Calculated properties

hybrid DFT (HSE06) predicts that a Hg-for-Zn substitution (Hg_Zn) in ZnBr2 (I-42d, No. 122) (1 in 10) has a calculated widest gap near the Fermi level of 3.951 eV and a calculated gap between filled and empty levels of 3.951 eV. r2SCAN+rVV10 predicts that the (10-10) facet of WRu5 (P-62m, No. 189) (4.1 Å film) has a density of states within about 0.2 eV of the Fermi level of 1.185 states/eV per atom. rMS-RPBEl predicts that Ba2Y2AgAuTe6 (Amm2, No. 38) has a formation energy of -1.33 eV per atom. BEEF-vdW gives the (11-20) facet of Au4In3Sb3 (P3m1, No. 156) (9.1 Å film) (remark: doubtful: it includes the strain energy of another functional's geometry) a surface energy of 0.41 J/m². optPBE-vdW gives Cu4MnNiGe2S8 (Amm2, No. 38) (remark: doubtful: it includes the strain energy of another functional's geometry) a formation energy of -0.44 eV per atom. DFT (r2SCAN) gives the (100) facet of LaTiIr2Ga (I-4m2, No. 119) (4.1 Å film) a mean distance to the nearest neighbour of 2.542 Å, a distance between the film's outermost nuclei of 2.061 Å and a shortest distance between two atoms of 2.423 Å. hybrid DFT (HSE06) predicts that the (001) facet of PtSbAs (P213, No. 198) (6.2 Å film) has an ionization energy of 5.15 eV. BEEF-vdW gives CePt4In (F-43m) a calculated band gap of 0.00 eV. In the lab, CePt4In (F-43m) shows a band gap of 0 eV (cubic, a metal, no gap).